- ZrSiO₄ (zirconium silicate) (I4₁/amd), La–La defect pair (La_{Zr}–La_{Zr}), charge -1, spin 1/2, about Cs symmetry, nucleus: Zr with 8 O at 2.08 to 2.32 Å, 4.53 Å from the atom with the most spin: r²SCAN on HSE06 geometries ⁹¹Zr quadrupole coupling constant C_Q -22.5 MHz, spin-up minus spin-down electron count in the atom's Voronoi cell -0.005 electrons
- non-polar Pbcn phase of Hf₀.₅Zr₀.₅O₂ with 6.25% of the cations replaced by Mg and 12.5% by Ta, cell and ions relaxed to zero stress, single Hf₁₃Zr₁₃Ta₄Mg₂O₆₄ SQS cell: r²SCAN (remark: not checked against measurements) energy difference from the polar Pca2_1 phase, E − E(Pca2_1) 15.9 meV per formula unit
- gadolinium-doped HfO₂ in the polar Pca2_1 phase, Gd on 12.5% of cation sites with compensating V_O on 3.12% of O sites, uniform switching with polar-spacer interchange, (001) film, ε_biax = +2%, one quasirandom Hf₂₈Gd₄O₆₂ cell: r²SCAN+rVV10 mean distance moved by the anions relative to the cations 0.415 Å, effective anion charge averaged over the switching path -1.88 e
- Si₂CN₄ (silicon carbodiimide nitride) (Aea2), Se replacing N (Se_{N}), lattice site of multiplicity 8 and Wyckoff letter b, bonded to 1 C, bond lengths averaging 1.21 Å: DD-RSH-CAM nearest-neighbour distance d_NN of Se (neighbour: C), charge +1 1.77 Å, off-center distance of the Se dopant, charge state +1 0.93 Å, nearest-neighbour distance d_NN of Se (neighbour: C), charge 0 1.89 Å, off-center distance of the Se dopant, charge state 0 0.80 Å, nearest-neighbour distance d_NN of Se (neighbour: Si), charge -1 2.13 Å, off-center distance of the Se dopant, charge state -1 0.90 Å
- monoclinic hafnium oxide, S–C defect pair (S_{O}–C_{O}), charge -1, spin 1/2, on the O site with 4 Hf at a mean 2.20 Å and the O site with 3 Hf at a mean 2.08 Å, about C1 symmetry, nucleus: Hf with 6 O at 2.10 to 2.23 Å, 1 C at 2.20 Å and 1 S at 3.02 Å, 2.2 Å from the atom with the most spin: PBEsol on HSE06 geometries (remark: this charge is never the stable one; the isotropic part lacks core polarization) isotropic hyperfine coupling constant of ¹⁷⁷Hf -3.47 MHz, axial part (A∥ − A_iso)/2 of the ¹⁷⁷Hf hyperfine tensor 1.05 MHz
- elementary step Rh(CH₂CHCH₂)(CO)₂* → Rh(CO)₂* + CH₂CHCH₂* on the Al/Rh termination of RhAl(110) in the presence of 15.8 preadsorbed Rh atoms/nm², slab area 1.01 × 10⁻¹⁴ cm² per cell: rev-vdW-DF2 (remark: this method missed its lab check on clean surfaces' barriers; it may split as it lands; the saddle is mainly another motion than the bond's breaking) barrier height from the adsorbed reactant to the transition state 1.33 eV
- inward diffusion of Si at the Nb(110) surface, 1.6 Si atoms/nm², from its most stable site on the surface to that 2.15 to 4.3 Å deep: RPBE + harmonic transition-state theory on rescaled rev-vdW-DF2 geometries and vibrations (remark: not checked against measurements; a lower route may have been missed; the saddle leads to a state with a displaced host atom) log10 of the rate coefficient in 1/s at 200 °C -23.4, log10 of the rate coefficient in 1/s at 300 °C -17.1, log10 of the rate coefficient in 1/s at 400 °C -12.8
- Ge (germanium), substitutional Cd dopant (Cd_{Ge}), at the measured lattice, charge -1, spin 1/2, about Cs symmetry, nucleus: Ge with 3 Ge at 2.42 to 2.43 Å and 1 Cd at 2.58 Å, with the most spin: r²SCAN on HSE06 geometries (remark: probably depends on the cell's size; sensitive to the k-mesh) spin-up minus spin-down electron count in the atom's Voronoi cell 0.174 electrons
- an O vacancy near the interface of amorphous Al2O3 on ZnO(11-20), 0.5 Å into the ZnO from interface 1, total charge +2, reaction: H in the O vacancy + H on a nearby anion → the vacancy + H2: HISS (remark: one path at one site in one model; not checked against measurements) back-reaction barrier, E_b,rev 0.14 eV
- AlN(0001) with a 3:4 ratio of adsorbed F to top-layer Al, surface Al atom (bonded to 3 N and F; 1.8 Å below the adsorbate-free surface's top heavy atom) beside intact adsorbed HF, surface coverage 1.00 nm⁻²: PBEsol ΔSCF on r²SCAN+rVV10 geometries (remark: its lab check passed, but had no case like this; the slab has an unscreened polarization field; partly dissociated, with a bond stretched by over 18%; the slab's own field lowers the top's lines by roughly 0.55 eV against the substrate's; a bond of the surface opens) ΔBE(Al 2p3/2) vs. the substrate peak 0.93 eV
- cleavage of the Ga–O bond by H₃PO₄ in water for the GaCl₂(H₂O)-OGa(OH)₂(H₂O) cluster model of Ga₂O₃, 3 additional explicit water molecules, 1 M etchant, pathway in which the metal first binds the incoming group: r²SCAN-D4/SMD//B3LYP-D4 (remark: this method missed its lab check; a structure keeps a stray imaginary mode; includes the metal's uptake of water; the metal may hold too few waters; forms with a further bridge, which can be much lower, were left out) G(intermediate) − G(separated reactants) at 25 °C (bond intact, new non-aqua ligand on the metal) -39.4 kJ/mol
- a-InZnO (In:Zn = 2:1), O atom (neighbours Zn at 2.03 Å (which has 4 O), In at 2.17 Å (5 O), In at 2.18 Å (5 O), In at 2.31 Å (5 O)), quenched sample no. 4, free of defects, convolved with a 1 eV broadening function, energies calibrated on the observed peak of ZnO: LAK with a full core hole on r²SCAN geometries (remark: such values missed their lab check; a learned potential made the glass) oxygen K-edge photoabsorption onset (defined by σ reaching 0.25 Mb) 531.73 eV, O K-edge XAS centroid (528–548 eV) 537.94 eV, X-ray absorption peak energy E_p (O K edge, 1st of 2 peaks) 533.9 eV, hν at the 2nd of 2 O K-edge absorption maxima 536.7 eV
- clean monoclinic ZrO₂(1̄11), reaction Sn(NMe2)4 → Sn(NMe2)3* + NMe2* (dissociative adsorption), simulation box cross-sectional area: 1.33 nm2: r²SCAN+rVV10 (remark: so low a frequency is only rough) lower bound for the imaginary frequency ν‡ at the saddle point 30 cm⁻¹
- substitutional Cl at the O site in a-InGaZnO with In:Ga:Zn = 3:1:1, mean value over the sites: HSE (remark: a learned potential made the glass; not checked against measurements; some of the neutral vacancies are shallow in r2SCAN, and may ionise in a larger cell) Fermi level, counted upwards from the conduction band minimum, at which the ion takes two electrons and parts into a neutral O vacancy and a distant ion (charge +1) 0.80 eV
- SiCl₄* dissociation to SiCl₃* and Cl* on the Ni/Si-terminated NiSi(111) surface at a preadsorbed CO coverage of 6.9 nm⁻², slab area 1.16 × 10⁻¹⁴ cm² per cell: rev-vdW-DF2 (remark: this method missed its lab check on clean surfaces' barriers; the surface itself rearranges) barrier height from the adsorbed reactant to the transition state 1.67 eV, transition-state level on the energy profile, with the gas-phase reactant as zero 1.16 eV, ΔE_TS relative to the clean surface (gas-phase reference for both) 1.05 eV
- a-InGaZnO₄ (6.9 OH/nm²), band of the Ga-O stretch of OH bonded to Ga (mixed with the motion of the slab's own bonds; the higher in wavenumber of 2 such; one mode per cell) at the reacting site after the step O-H* + AlMe3 → O-AlMe2* + CH4, computational cell 1.2 nm² in area: GGA-PBEsol (remark: one small patch, and a learned potential made the glass; the product may have lower forms) mean bond length ⟨r⟩ of the stretching bonds 1.788 Å